Computed values

With DFT-HSE06, we obtain for CdAgRbTe<sub>2</sub> (space group I-4m2) a calculated electronic band gap of 1.65 eV.